Simulation summary

1. AlInBPAs2 (space group C2221): PBE+D3(BJ) (remark: doubtful: it includes the strain energy of another functional's geometry) energy of mixing from In2BPAs2 and Al2BPAs2 in the I-4m2 structure 3.416 meV/atom